DFT results

| formula | symmetry | system | functional | remark | three-axis average of the transverse orbital MR at a field-mean free path product of 100 T nm [%] | three-axis average of the transverse orbital MR at a field-mean free path product of 1000 T nm [%] | longitudinal orbital MR ratio [ρ(B) − ρ(0)]/ρ(0) at Bℓ = 100 T nm, three-axis mean [%] | longitudinal orbital MR ratio [ρ(B) − ρ(0)]/ρ(0) at Bℓ = 1000 T nm, three-axis mean [%] |
|---|---|---|---|---|---|---|---|---|
| cubic Li-Mg-Au-Sn compound LiMgAuSn | F-43m, cubic | r2SCAN structure | LAK + Boltzmann transport with a constant mean free path | not checked against measurements; the lattice has imaginary phonons at 295 K in one or more functionals | 2.2 | 74 | 1.8 | 27 |
| Cu3Au-type Pt3In | - | r2SCAN structure | r2SCAN + SOC + Boltzmann transport with a constant mean free path | not checked against measurements | 0.64 | 27 | 0.33 | 16 |
| tetragonal TaRu | - | r2SCAN structure | r2SCAN + SOC + Boltzmann transport with a constant mean free path | not checked against measurements; the lattice has imaginary phonons at 295 K in one or more functionals | 0.38 | 18 | 0.16 | 7.1 |
| Nb3Au2 | I4/mmm | r2SCAN structure | PBEsol + Boltzmann transport with a constant mean free path | not checked against measurements | 1.8 | 44 | 0.98 | 24 |
| hexagonal ZrRuAs | - | r2SCAN structure | HSE06 + Boltzmann transport with a constant mean free path | not checked against measurements | 1.6 | 33 | 0.80 | 16 |
| CdI2-type TiTe2 | - | r2SCAN structure | HSE06 + Boltzmann transport with a constant mean free path | not checked against measurements; without dispersion, so weakly bound layers or chains may lie too far apart; the lattice has imaginary phonons at 295 K in one or more functionals | 1.4 | 60 | 0.54 | 13 |
| orthorhombic La2Te5 (lanthanum telluride) | Cmcm, orthorhombic | r2SCAN structure, axes a < c < b | r2SCAN + SOC + Boltzmann transport with a constant mean free path | not checked against measurements; without dispersion, so weakly bound layers or chains may lie too far apart | 2.8 | 140 | 2.6 | 35 |
| hexagonal Hf-Re compound HfRe2 | P6_3/mmc, hexagonal | r2SCAN structure | LAK + Boltzmann transport with a constant mean free path | not checked against measurements | 1.0 | 32 | 0.30 | 5.6 |
| orthorhombic ScRhSi (scandium rhodium silicide) | Pnma, orthorhombic | r2SCAN structure, axes b < a < c | r2SCAN + Boltzmann transport with a constant mean free path | not checked against measurements | 0.47 | 22 | 0.18 | 7.7 |
| NaMo6Se8 | R-3 | r2SCAN structure | r2SCAN + SOC + Boltzmann transport with a constant mean free path | not checked against measurements | 1.1 | 32 | 0.65 | 18 |
| cubic Li-Ga compound LiGa | Fd-3m, cubic | r2SCAN structure | LAK + Boltzmann transport with a constant mean free path | not checked against measurements | 5.5 | 170 | 3.2 | 66 |
| trigonal Ti6O (titanium oxide) | P-31c, trigonal | r2SCAN structure | HSE06 + Boltzmann transport with a constant mean free path | not checked against measurements | 2.9 | 50 | 1.3 | 18 |
| orthorhombic YCoC2 (yttrium cobalt carbide) | Amm2, orthorhombic | r2SCAN structure, axes a < b < c | HSE06 + Boltzmann transport with a constant mean free path | not checked against measurements | 1.5 | 52 | 0.58 | 12 |
| C15 LuRh2 | - | r2SCAN structure | HSE06 + Boltzmann transport with a constant mean free path | not checked against measurements | 2.7 | 59 | 0.93 | 14 |
| tetragonal TaNi3 | - | r2SCAN structure | LAK + Boltzmann transport with a constant mean free path | not checked against measurements | 0.13 | 9.5 | 0.14 | 10 |
| hexagonal WNiP (tungsten nickel phosphide) | P-62m, hexagonal | r2SCAN structure | LAK + Boltzmann transport with a constant mean free path | not checked against measurements | 0.86 | 28 | 0.30 | 7.6 |
| monoclinic Pd-Pb-Bi compound Pd2PbBi | Cm, monoclinic | r2SCAN structure, axes c < a < b | r2SCAN + SOC + Boltzmann transport with a constant mean free path | not checked against measurements | 2.4 | 50 | 1.1 | 23 |
| Ta2Co | I4/mcm | r2SCAN structure | r2SCAN + SOC + Boltzmann transport with a constant mean free path | not checked against measurements | 1.6 | 47 | 0.82 | 21 |
| hexagonal Ba-Pd compound BaPd5 | P6/mmm, hexagonal | r2SCAN structure | PBEsol + Boltzmann transport with a constant mean free path | not checked against measurements | 2.1 | 45 | 1.0 | 17 |
| ζ-CoZn13 | - | r2SCAN structure, axes c < b < a | PBEsol + Boltzmann transport with a constant mean free path | not checked against measurements | 2.8 | 54 | 1.4 | 24 |
| MgRh6As4 | P-6m2 | r2SCAN structure | r2SCAN + Boltzmann transport with a constant mean free path | not checked against measurements | 3.3 | 79 | 2.1 | 26 |
| Lu4NiGa12 | Im-3m | r2SCAN structure | r2SCAN + SOC + Boltzmann transport with a constant mean free path | not checked against measurements | 10 | 280 | 5.8 | 44 |
| Heusler LiPd2Ge | Fm-3m | r2SCAN structure | r2SCAN + Boltzmann transport with a constant mean free path | not checked against measurements; the lattice has imaginary phonons at 295 K in one or more functionals | 0.52 | 18 | 0.10 | 3.7 |
| triclinic Cs-Hg compound CsHg | P-1, triclinic | r2SCAN structure, axes a < b < c | HSE06 + Boltzmann transport with a constant mean free path | not checked against measurements | 3.0 | 62 | 1.7 | 29 |